Calculated properties

formula & symmetry & functional & calculated energy gap [eV] \\
\hline
K$_{2}$LiCrSe$_{4}$ & Fddd & DFT-HSE06 & 0.38 \\
MgRhPuO$_{6}$ & P$\bar{3}$1c & DFT-HSE06 & 1.81 \\